DFT results

Calculations on TaVC2 (tantalum vanadium carbide) (No. 123) with HSE06 yield a volume per atom of 10.0 Å^3/atom.
With LDA, we obtain for GaAlN2 (I-42d) a volume per atom of 10.9 Å^3/atom.
With r2SCAN, we obtain for In2Al3As3P2 (R3m) (at 1.5 GPa) a total (electronic + ionic) dielectric constant of 10.9.
With r2SCAN, we obtain for MgFeF6 (magnesium iron fluoride) (No. 148) (+2.4% biaxial strain in (0001), no Poisson relaxation) a lowest ω_opt(Γ) (< 0 if imaginary) of -660.5 1/cm.
Calculations on Ag2GaAlSe4 (silver gallium aluminum selenide) (No. 121) with HSE06 yield a calculated smallest direct gap of 1.314 eV.
Calculations on SrCo2Ge2 (strontium cobalt germanide) (No. 139) with PBEsol yield a volume per atom of 16.9 Å^3/atom.
Calculations on molybdenum trisulfide (No. 74) with HISS yield a lowest ω_opt(Γ) (< 0 if imaginary) of -248.7 1/cm.
With HISS, we obtain for Al1 Ga3 P2 Sb2 (No. 35) a calculated E_gap of 1.22 eV.
Calculations on TiMnTe4 (P-3m1) with rVV10 yield a lowest ω_opt(Γ) (< 0 if imaginary) of 24.74 1/cm.
Calculations on La2CuSi (lanthanum copper silicide) (No. 47) with MACE-MPA-0 (machine-learned potential) (remark: doubtful: it relaxed to a cell whose proportions differ from the given one's by over 8%; without LO-TO splitting) yield a highest Γ-point phonon frequency of 198 1/cm.
With WC, we obtain for TiNb3C4 (titanium niobium carbide) (No. 221) a density of states within about 0.2 eV of the Fermi energy of 0.336 states/eV per atom.
Calculations on Hf2TiMnAl3 intermetallic (No. 183) with WC yield a density of states within about 0.2 eV of the Fermi energy of 0.776 states/eV per atom, a spin polarisation near the Fermi level of 28.48 % and a largest on-site spin moment of 2.384 μ_B.